* Si(001)-(2×1) with all other surface sites capped by Cl, reaction SiH2Cl2(g) → SiHCl2* + H* (dissociative adsorption) at the two atoms of one dimer (bare Si and bare Si), A = 2.36 nm² per surface cell: rev-vdW-DF2//r2SCAN+rVV10 (remark: not checked against measurements) adsorption energy before reaction, E(adsorbed) − E(separated) -0.64 eV, energy of reaction, from isolated reactants to product -2.10 eV
* amorphous SiO$_2$ with a surface OH density of 4.1 nm⁻², etch step (*O)3Si(OH) + H2O(g) → (*O)2Si(OH)2 + *OH (H2O breaking the Si-O back bond, with a neighbouring group of the surface as the proton's relay), four-coordinate Si site, Si-O = 1.59/1.62/1.64/1.65 Å in the initial state, 1.65 Å bond dissociates, 1.45 nm² periodic cell: HSE06-D3(BJ)//r2SCAN+rVV10 with a CCSD(T) cluster correction (remark: not checked against measurements; one patch of a glass that a learned potential made; one site of one small amorphous model; the surface is metastable, as it has a lower form) E$_{ads}$ = E(surface + reactant) − E(surface) − E(reactant) -0.63 eV, ΔE$_{rxn}$ from isolated reactants to product -0.65 eV